surface-hydroxylated anatase TiO2(001) (4.7 OH_t/nm²), Ti atom (in F3Ti; bonded to 3 F, and to 2 O of the surface) of the adsorbed product of the step O-H* + TiF4 → O-TiF3* + HF, coverage 0.78 per nm² | HSE06 ΔSCF on r2SCAN+rVV10 geometries (remark: not checked against measurements; the real surface's full reconstruction is left out; the product may have lower forms; less sure, as electrons probably drifted into a level that the hole pulls down; less sure for a transition metal in a compound) | E_B(Ti 2p3/2) − E_B(Ti 2p3/2 of Ti bonded to 4 F in gas-phase TiF4): -3.19 eV